monoclinic zirconium dioxide, pair made of a lanthanum dopant on a zirconium site and the hydrogen interstitial (La_Zr–H_i), charge -2, C1 symmetry
functional: HSE06 at r2SCAN's lattice
mean H–Zr distance over 2 neighbors of the defect H atom in a 72-site cell with one k-point: 2.099 Å